r2SCAN+rVV10 predicts that the band of the torsion of OH bonded to Si (one mode per cell) at the reacting site after the step O-H* + SiMe2(NMe2)2 → O-SiMe2(NMe2)* + HNMe2 on SiO$_{2}$(101) (α-cristobalite, 4.9 single silanols/nm²) (supercell cross-section 1.6 nm²) (remark: the product may have lower forms) has a share of the named motion in the band of 76 %.